DFT results

compound & space group & method & result \\
\hline
Cs$_{3}$KSc$_{4}$Te$_{8}$ & No. 44 & DFT-r2SCAN & mean bond length at the K site for 6-fold coordination 3.627 angstrom \\
Ag$_{5}$F$_{8}$K$_{3}$ & No. 38 & DFT-r2SCAN & mean bond length at the K site for 6-fold coordination 2.535 angstrom \\
Cl$_{6}$H$_{3}$KNa$_{2}$ & No. 12 & DFT-HSE06 & mean bond length at the K site for 6-fold coordination 3.157 angstrom; mean bond length at the Na site for 6-fold coordination 2.869 angstrom \\